Simulation summary

Within DFT (r2SCAN), Zr3Ir2 (P-3m1) is found to have a volume-normalized absorption cross section of a small nanosphere in water (400–700 nm) of 15 μm²/μm³ and a volume-normalized absorption cross section of a small nanosphere in water (700–1350 nm) of 6.0 μm²/μm³. Sr2Sc2Bi2S (I4/mmm) was studied in r2SCAN+rVV10, where its net spin moment equals 0.20 μ_B/atom.